Calculated properties

RPBE harmonic vibrations predicts that Pd3Ag/Ru(0001) at −1.5% strain, 120 °C has a ν(C–O) of atop CO of 2044 cm⁻¹.